Crystal, Case, Theory, Remark, net areal density of Ru atoms added per cycle at 200 °C [atoms/nm²], net areal density of Ru atoms added per cycle at 300 °C [atoms/nm²]
Ru(acac)3/NH3 thermal ALD process for Ru on Ru(0001), "doses: 10 Pa for 2 s then 100 Pa for 10 s, with 5 s purges, acac: acetylacetonate", a mean-field microkinetic model on rev-vdW-DF2 (worse than guessing on published processes), "this model missed its lab check; the model has no sink for the precursor's carbon, so any that stays limits growth; no growth of Ru, with solid C favoured; that may be false, as this functional puts deposition too far uphill", 0.00, 0.049